triclinic AuIn₂ScO₆ [P-1, #2] / LDA / calculated Eg: 1.7 eV
rhombohedral MoTiCN [R-3m, #166] / r²SCAN / calculated Eg: 0.0 eV
rhombohedral GaScO₃ [R32, #155] / DD-RSH-CAM+SOC / calculated Eg: 7.1 eV
tetragonal ordered MgSi₀.₅Ge₀.₅As₂ [I-4, #82] / HSE06 / calculated Eg: 1.9 eV
HfPtSi [Pnma] / rSCAN / calculated Eg: 0.0 eV
Ca2SSe [R-3m], +1.5% uniaxial strain along [0001] / DD-PBE0 / calculated Eg: 3.3 eV
tetragonal AlAsO₄ [I-4, #82], +3% equibiaxial strain in (001), other strain components zero / r²SCAN / calculated Eg: 5.1 eV
Mg2YSi2 [P4/mmm] / AM05 / calculated Eg: 0.0 eV
Sb2Se2Te [R-3m], -3% uniaxial strain along [11-20] / LDA (VWN) / calculated Eg: 0.3 eV
trigonal PbSnS₂ [P-3m1, #164] / LDA (VWN) / calculated Eg: 0.0 eV; vs measured: PbSnS2 (Pnma): optical gap 1.05 eV
orthorhombic ordered HgS₀.₇₅Se₀.₂₅ [Pmn2₁, #31] / HSE06 / calculated Eg: 0.4 eV
monoclinic TiTaSi₄ [C2/m, #12], lattice parameters set to ZrTiSi₄ values / HSE06 / calculated Eg: 0.0 eV
Zr2Ir3Ga2 [R-3m] / r²SCAN / calculated Eg: 0.0 eV
GaB4P4Sb [I-4] / HSE06 / calculated Eg: 1.7 eV
triclinic ordered CsTaTe₀.₅S₀.₅Se₂ [P1, #1], lattice parameters set to Cs₂V₂TeSSe₄ values / HSE06 (remark: doubtful) / calculated Eg: 0.7 eV
monoclinic ordered Y₂S₂Te₀.₅Se₀.₅ [C2/m, #12] / HSE06 / calculated Eg: 2.6 eV
NiAs-type NbS, +3% equibiaxial strain in (10-10), other strain components zero / r²SCAN / calculated Eg: 0.0 eV
ZnTlF3 [Pm-3m] / mBJ / calculated Eg: 5.2 eV
stannite CdCu₂SiTe₄ [I-42m, #121] / GW (G0W0 from HSE06) / calculated Eg: 1.2 eV
orthorhombic ordered Sn₀.₂₅Si₀.₂₅Ge₀.₅ [Pmc2₁, #26] / PBEsol+SOC / calculated Eg: 0.0 eV
tetragonal GaCd₂CuS₄ [I-4, #82], lattice parameters set to CuHg₂GaS₄ values / r²SCAN / calculated Eg: 0.9 eV
tetragonal Sc₃LuS₄F₄ [I4mm, #107], +0.75% (110) biaxial strain / HSE06 / calculated Eg: 1.7 eV
InSiCN [P3m1] / sX-LDA / calculated Eg: 2.2 eV
TlClBr2 [P1] / r²SCAN+D3(BJ) / calculated Eg: 1.9 eV